Simulation summary

## TiV2O4 (C2/m)
HSE results
net magnetic moment μ: 0.00 μB per atom

## Ni2GeO4 (Fd-3m), (210) surface
r2SCAN+U results
surface energy per unit area: 1.81 J/m^2

## YO(OH) (P21/m)
the RPA on the volume (on r2SCAN's orbitals) results
V0 (RPA): 11.00 Å³ per atom

## HfTi3N4 (Cmmm)
r²SCAN results
net magnetic moment μ: 0.00 μB per atom

## Ca2GaN (Cmcm)
r²SCAN results
compression modulus: 51 GPa

## Heusler Co2FeSn
r²SCAN results
mass per unit volume: 9.17 g cm⁻³
decomposition energy ΔEd (compound minus competing phases): 59 meV per atom
cohesive energy of the solid: 4.40 eV/atom
D(EF): 0.14 per eV per atom

## Co4Pt3 (I4/mmm)
r²SCAN results
elastic shear modulus: 89 GPa
Young's modulus (Y): 237 GPa

## K2Al2Sb2O7 (P-3m1)
HSE results
theoretical electronic band gap: 4.52 eV

## NbFeB2 (Pnma)
r²SCAN results
theoretical electronic band gap: 0.00 eV

## orthorhombic holmium aluminate
derived from DFT (r2SCAN) results
remark: 4f levels left out
energy gap Eg of the r²SCAN calculation used as input to G₀W₀: 6.55 eV

## Hf3MoN4 (Pm-3m), non-spin-polarized
r²SCAN results
compression modulus: 293 GPa

## CuTaF6 (R-3)
r2SCAN+rVV10 results
compression modulus: 27 GPa

## NdRhIn2 (Cmcm)
GGA-PBEsol results
remark: 4f moments left out
net magnetic moment μ: 0.00 μB per atom

## HgSnBi2 (Pmmn)
r2SCAN+rVV10 results
mass per unit volume: 10.53 g cm⁻³
decomposition energy ΔEd (compound minus competing phases): 95 meV per atom
cohesive energy of the solid: 2.23 eV/atom
D(EF): 0.43 per eV per atom

## YMn2GeC (Cmcm), (111) surface
r²SCAN results
surface energy per unit area: 1.62 J/m^2

## Ba6Ni5O15 (R32)
r2SCAN+U results
remark: the magnetic order is undecided
net magnetic moment μ: 0.08 μB per atom

## HgBeSe2 (I-42d)
r²SCAN results
mass per unit volume: 6.82 g cm⁻³
decomposition energy ΔEd (compound minus competing phases): 30 meV per atom
cohesive energy of the solid: 2.90 eV/atom

## BaEr2NiO5 (Immm)
r2SCAN+U results
elastic shear modulus: 81 GPa
Young's modulus (Y): 206 GPa

## NaPbF3 (R3c)
AFQMC on cohesion (against r2SCAN) results
AFQMC correction to E_coh: 0.06 eV/atom

## MnAl3 (I4/mmm), (213) surface
r²SCAN results
work function φ: 4.25 eV

## OsGe (P213)
r²SCAN results
compression modulus: 196 GPa

## ScMn2B2 (I4/mmm)
r2SCAN+DMFT at 600 K with a fixed double counting, paramagnetic results
energy gap from paramagnetic DMFT: 0.0 eV
largest instantaneous local magnetic moment along one axis from DMFT: 2.06 Bohr magnetons
DMFT local moment m_loc on long timescales: 0.83 Bohr magnetons

## Mg3WN4 (Pmn21)
HSE06, with r2SCAN's spin-orbit correction results
theoretical absorber band gap in the cell: 4.77 eV

## AsSeS (C2/m), (20-1) surface
r2SCAN+rVV10 results
remark: perhaps lowered by a distortion
surface energy per unit area: 0.23 J/m^2